First-principles data

* InGaZnO4 (amorphous, low density, 5.24 g/cm³), O atom (bonded to 2 In and 2 Ga at 2.02 to 2.24 Å), defect-free quenched configuration #3: HSE06 on r2SCAN geometries (remark: such values missed their lab check; a learned potential made the glass) quadrupole coupling C_Q of ¹⁷O -3.23 MHz